DFT results

1. low-density non-crystalline InGaZnO4 (mass density 5.53 g/cm³), O atom (bonded to 4 Zn; to 5 Zn without the defect; 3.59 Å from the defect) at an O vacancy holding one H (charge +1; as H on metal; the missing O was bonded to 1 In, 2 Ga and 1 Zn; nearest metals Ga at 1.7 Å, In at 2.5 Å, Ga at 2.6 Å, Zn at 2.7 Å and Ga at 3.4 Å): LAK on r2SCAN geometries (remark: such values missed their lab check; a learned potential made the glass) quadrupole coupling C_Q of ¹⁷O 2.12 MHz